First-principles data

crystal	symmetry	system	functional	remark	result
monoclinic WHfMo2S5Se3	No. 6	-	GFN1-xTB (tight binding)	doubtful: it relaxed to a cell whose proportions differ from the given one's by over 8%	shear modulus (Hill average) 19.44 GPa; Young's modulus (Hill average) 51.42 GPa; highest zone-centre vibration of the computed cell 366.8 cm⁻¹; Poisson's ratio (Hill average) 0.323
cubic PdCd3 intermetallic	No. 221	Pt on the Pd site (Pt_Pd), 1 of 8 replaced	r²SCAN	-	substitution energy 0.07 eV